Calculated properties

Task: estimate the DFT (PBEsol) result for YTi2AlC (yttrium titanium aluminum carbide) in #123 (remark: doubtful: the cell and its end members may not have kept one structure).
Answer: Y3AlC–Ti3AlC mixing energy (Pm-3m endmembers as reference) 139.1 meV/atom